First-principles data

Task: estimate the BLYP result for orthorhombic Cd2 Mg1 S1 Se2 [Immm, #71] (remark: doubtful: the gap is so narrow that the bands may be inverted).
Answer: effective mass of electrons 0.21 m_0